Calculated properties

formula; system; theory; remark; shortest bond length Cu-Cu [Å]; longest bond length Cu-Cu [Å]; bond length Cu-C (to the adsorbate) [Å]
clean (111) surface of copper; "surface Cu atom (bonded to 9 Cu, and to C of the adsorbate; 0.1 Å above the adsorbate-free surface's top heavy atom; one of 6 alike) beside the adsorbed product of the step Co(C5H5)(CO)* → Co(C5H5)* + CO* (earlier: CoCp(CO)2 dissociates at its bond to CO), θ = 1.14 nm⁻²"; r2SCAN+rVV10; "may be in another magnetic state; the product may have lower forms"; 2.48; 2.56; 2.01